| formula | symmetry | method | cell length a [angstrom] | lattice constant c [angstrom] | theoretical density [g/cc] | mean NN distance [angstrom] | mean separation ⟨d⟩ between niobium and its 3 closest neighbors [angstrom] |
|---|---|---|---|---|---|---|---|
| NaLiNb2O6 | R3 | GGA-PBE | 5.323 | 15.10 | 4.191 | 1.972 | 1.895 |